First-principles data

Crystal	Symmetry	Case	Functional	Remark	Result
SrPd$_{2}$As$_{2}$	I4/mmm, tetragonal	-	DFT-r2SCAN	-	D(E) averaged from about 0.4 eV below to about 0.4 eV above E$_{F}$ 0.420 states/eV per atom
FePd	R$\bar{3}$m, rhombohedral	neutral Pd monovacancy (V$_{Pd}$), supercell of 32 atoms	DFT-PBE	-	D(E) averaged from about 0.4 eV below to about 0.4 eV above E$_{F}$ 1.007 states/eV per atom; spin polarisation of the electronic states near the Fermi level -64.64 %; total spin moment m$_{s}$ of the cell 50.88 μ_B; maximum spin magnetic moment on a single atom 2.984 μ_B
Al	I4/mmm, tetragonal	-	DFT-r2SCAN	-	D(E) averaged from about 0.4 eV below to about 0.4 eV above E$_{F}$ 0.365 states/eV per atom
CSi$_{3}$	P$\bar{4}$m2, tetragonal	Al atom occupying a Si lattice site (Al$_{Si}$) (next to 4 Si), sublattice concentration 1/24	DFT-PBEsol	-	D(E) averaged from about 0.4 eV below to about 0.4 eV above E$_{F}$ 0.237 states/eV per atom
Ti$_{6}$CN$_{5}$	P$\bar{1}$, triclinic	Se atom occupying a N lattice site (Se$_{N}$) (site 1 of 3), sublattice concentration 1/10	DFT (LDA)	-	D(E) averaged from about 0.4 eV below to about 0.4 eV above E$_{F}$ 0.412 states/eV per atom
ordered CoNiAs$_{1.5}$P$_{0.5}$	Pmm2, orthorhombic	-	DFT-PBEsol	-	D(E) averaged from about 0.4 eV below to about 0.4 eV above E$_{F}$ 0.608 states/eV per atom
VTaC$_{2}$	P4/mmm, tetragonal	-	r²SCAN+D3(BJ)+SOC	-	D(E) averaged from about 0.4 eV below to about 0.4 eV above E$_{F}$ 0.488 states/eV per atom
NbWMo$_{2}$S$_{8}$	P1, triclinic	neutral H interstitial (H$_{i}$), supercell of 24 atoms	r²SCAN+D3(BJ)-ATM	doubtful	D(E) averaged from about 0.4 eV below to about 0.4 eV above E$_{F}$ 0.131 states/eV per atom
SrCaCd2	Fm-3m	-	DFT (LDA)	-	D(E) averaged from about 0.4 eV below to about 0.4 eV above E$_{F}$ 0.737 states/eV per atom
NiAl$_{5}$	P2/m, monoclinic	neutral Ni-on-Al antisite defect (Ni$_{Al}$) (next to 10 Al and 2 Ni), supercell of 36 atoms	DFT-PBEsol	-	D(E) averaged from about 0.4 eV below to about 0.4 eV above E$_{F}$ 0.376 states/eV per atom
HfZr3N4	Pmmm	C substituting for N (site 3 of 3), 1 in 16	DFT-PBE	-	D(E) averaged from about 0.4 eV below to about 0.4 eV above E$_{F}$ 0.312 states/eV per atom
SnHgSeTe	Pm, monoclinic	subjected to -1.6% equibiaxial strain parallel to (100), a {100} plane of the underlying tetragonal lattice	DFT (LDA)	doubtful	D(E) averaged from about 0.4 eV below to about 0.4 eV above E$_{F}$ 0.348 states/eV per atom
TiVSi$_{4}$	P2/c, monoclinic	neutral vanadium monovacancy (v$_{V}$), supercell of 24 atoms	DFT-r2SCAN	-	D(E) averaged from about 0.4 eV below to about 0.4 eV above E$_{F}$ 0.347 states/eV per atom
ε-TiH$_{2}$	-	-	DFT-r2SCAN	-	D(E) averaged from about 0.4 eV below to about 0.4 eV above E$_{F}$ 0.367 states/eV per atom
B2 CoAl	-	-	DFT-r2SCAN	-	D(E) averaged from about 0.4 eV below to about 0.4 eV above E$_{F}$ 0.364 states/eV per atom
La$_{2}$NiSi$_{3}$	P$\bar{6}$m2, hexagonal	neutral H interstitial (H$_{i}$), supercell of 24 atoms	DFT-PBE	-	D(E) averaged from about 0.4 eV below to about 0.4 eV above E$_{F}$ 0.644 states/eV per atom